* amorphous 2:1:1 indium-gallium-zinc oxide, Zn atom (bonded to 4 O; 3.34 Å from the defect) at an O vacancy (charge +2; the missing O was bonded to 1 In, 2 Ga and 1 Zn; nearest metals Ga at 2.1 Å, Ga at 2.2 Å, In at 2.7 Å, Ga at 3.0 Å and Zn at 3.1 Å): r²SCAN (remark: such values missed their lab check; a learned potential made the glass; includes a lasting rearrangement of the glass; the sign means little, as η is near 1) quadrupole coupling C_Q of ⁶⁷Zn -16.1 MHz, field-gradient asymmetry η 0.94
* cyclopentadienyl adsorbates on molybdenum (111), lateral cell area: 1.55 nm²: RPBE//rev-vdW-DF2 (remark: not checked against measurements) mean formation energy per adsorbate (5.2 per nm², against CH4(g) and H2(g)) 6.83 eV
* α-cristobalite SiO2(101) with 4.9 Cl per nm², reaction Cl* + SiMe3(NMe2) → NMe2* + SiMe3Cl (SiMe3(NMe2) = (dimethylamino)trimethylsilane), 1.63 nm² cell: ωB97M-V//r²SCAN+rVV10 (remark: not checked against measurements) reaction energy (from the separated reactants to the adsorbed products) -0.68 eV, reaction energy (from the separated reactants to the separated products) -0.40 eV, reaction energy (from the separated reactants to the separated products, with the surface annealed) -0.52 eV, desorption energy of the gaseous product 0.28 eV
* amorphous oxide of Ga and Zn in the atomic ratio 1:1, Ga atom (neighbours O at 1.81, 1.83, 1.86 and 1.88 Å; nearest metal Ga at 3.00 Å; 4.43 Å from the defect) at an O vacancy (charge +1; the missing O was bonded to 3 Ga; nearest metals Ga at 1.9 Å, Ga at 2.3 Å, Zn at 2.8 Å, Ga at 3.0 Å and Zn at 3.4 Å): HSE06 on r²SCAN geometries (remark: a learned potential made the glass; this form is never the stable one in HSE06) net s spin on the atom (in its PAW sphere) 0.005 electrons, net p spin on the atom (in its PAW sphere) 0.004 electrons, net d spin on the atom (in its PAW sphere) 0.001 electrons
* tetragonal tantalum trialuminide (space group I4/mmm), D0_22 structure, 0.2 at.% excess Al: r²SCAN + transition-state theory with r²SCAN vibrations (remark: this method missed its lab check on diffusion in compounds; a lower path may exist) Arrhenius activation energy at 300 °C of the net-transport (not tracer) diffusivity of Al (in the basal plane) 3.34 eV, log10 of the net-transport (not tracer) diffusivity of Al in cm²/s at 100 °C (in the basal plane) -45.3, log10 of the net-transport (not tracer) diffusivity of Al in cm²/s at 300 °C (in the basal plane) -29.6, log10 of the net-transport (not tracer) diffusivity of Al in cm²/s at 400 °C (in the basal plane) -25.2, prefactor of the net-transport (not tracer) diffusivity of Al (in the basal plane) 0.6 cm²/s, activation volume of the net-transport (not tracer) diffusivity of Al (in the basal plane) 1.25 atomic volumes
* [ZnF(H₂O)₅]⁺(aq), octahedral coordination, spin singlet: B3LYP-D4/C-PCM with no outer waters highest harmonic wavenumber 3830 cm-1
* Co(acac)3 adsorbed on Co/Si-terminated CoSi(100) precovered with 15.4 Si per nm², 1.56 nm² cell, acac: acetylacetonate: RPBE//rev-vdW-DF2 (remark: the same calculation in rev-vdW-DF2 missed its lab check on clean surfaces; the surface itself rearranges; the layer is metastable) adsorption energy (negative if bound) 1.99 eV, change in adsorption energy from the clean surface (positive if weaker) 1.20 eV
* amorphous 3:1:2 indium-gallium-zinc oxide, O atom (of a hydroxyl; neighbours Zn at 1.97 Å (which has 5 O), In at 2.31 Å (5 O), In at 2.34 Å (5 O); H at 0.998 Å; 1.0 Å from the defect) at interstitial H (charge +1; as a hydroxyl; nearest metals Zn at 2.3 Å, Zn at 2.3 Å, In at 2.6 Å, In at 2.9 Å and In at 3.0 Å), spectral broadening 1 eV, measured ZnO peak used as the energy calibration standard: r²SCAN with half a core hole (remark: not checked against measurements; a learned potential made the glass) peak cross-section of the O K-edge absorption (1st of 4 peaks) 0.86 Mb, peak cross-section of the O K-edge absorption (2nd of 4 peaks) 1.11 Mb, peak cross-section of the O K-edge absorption (3rd of 4 peaks) 1.26 Mb, peak cross-section of the O K-edge absorption (4th of 4 peaks) 0.43 Mb
* the gas-phase reaction Ru(thd)2 → Ru(thd) + thd, thd: 2,2,6,6-tetramethyl-3,5-heptanedionato: PBE0-D3(BJ) Ru-O distance to the leaving ligand in the reactant 1.976 Å, total Wiberg-Mayer bond order to the leaving ligand 0.95, Bader charge on the leaving ligand in the reactant -0.63 e, electronic dissociation energy to unrelaxed fragments 534 kJ/mol
* low-density a-InGaZnO₄ (ρ = 4.75 g/cm³), O atom (bonded to 1 In, 1 Ga and 1 Zn at 1.84 to 2.12 Å), melt-quench model no. 8, without defects: HSE06 on r²SCAN geometries (remark: such values missed their lab check; a learned potential made the glass) quadrupole coupling C_Q of ¹⁷O -4.42 MHz
* dimer-reconstructed Si(100)-(2×1) surface with each dimer atom capped by one H, etch step (*Si)2(*SiH)Si(OH) + H2O(g) + NH3(g) → (*Si)2Si(OH)2 + *SiH2 + NH3(g) (H2O breaking the Si-Si dimer bond, with NH3 as the proton's relay), A = 1.18 nm² per surface cell: HSE06-D3(BJ)//r²SCAN+rVV10 (remark: not checked against measurements) co-adsorption energy of both molecules before reaction (negative if bound) -0.92 eV, reaction energy (from the separated reactants to the separated products) -0.98 eV, reaction energy (from the separated reactants to the adsorbed products, before desorption) -1.55 eV, desorption energy of the gaseous product 0.58 eV
* the reaction Rh(acac)(CO)2* + H* → Rh(CO)2* + Hacac* on Rh(111) precovered with 10.2 H per nm², 1.57 nm² cell, Hacac: acetylacetone (enol), acac: acetylacetonate: harmonic transition-state theory on optB88-vdW//rev-vdW-DF2 (remark: the same calculation in rev-vdW-DF2 missed its lab check on clean surfaces' barriers; the barrier may be too low, as DFT didn't follow the whole path; DFT didn't follow the whole path; may be too fast, as any rise to the separated fragments isn't counted) log10 of the forward rate constant in s⁻¹ (200 °C, per site at unit coverages) -6.6, log10 of the forward rate constant in s⁻¹ (300 °C, per site at unit coverages) -3.1, log10 of the forward rate constant in s⁻¹ (400 °C, per site at unit coverages) -0.8